| compound | space group | system | functional | result |
|---|---|---|---|---|
| CsMgF3 (caesium magnesium fluoride) | Pm-3m | - | WC | bulk modulus 69 GPa |
| CoNiSi2 | Pmc2_1 | +1.5% biaxial strain in the (010) plane | DFT (PBE) | lattice constant a 3.174 Å; lattice constant b 5.754 Å; lattice constant c 5.325 Å; density 5.934 g/cm³; mean distance to the nearest neighbour 2.289 Å; shortest distance from Si to its first shell of neighbours 2.275 Å |